Calculated properties

According to ωB97X-D3(BJ), gaseous LaPhCl2⁻ (doublet, rearranged, anion of: dichloro(phenyl)lanthanum) has a shortest lanthanum–carbon distance of 2.548 Å and a shortest lanthanum–chlorine distance of 2.678 Å.
According to ωB97X-D3(BJ), gaseous La(vinyl)3⁻ (doublet, anion of: trivinyllanthanum) has a shortest La–C bond length (central atom to ligand) of 2.515 Å, a longest centre–ligand distance r_max(La–C) of 2.524 Å, a minimum bond angle θ(C–La–C) of 107 deg and a maximum C-La-C angle of 113 deg.